First-principles data

## Hf3Co8Cu (R3m), (11-20) surface
r2SCAN results
specific surface energy: 2.5 J m-2